DFT results

ZrVI6 in P-31m, Br substituting for I, 1 in 18
functional: r2SCAN+D3(BJ)
remark: not the ground state
net spin magnetisation per cell: 9 μ_B
maximum local spin moment: 2.646 μ_B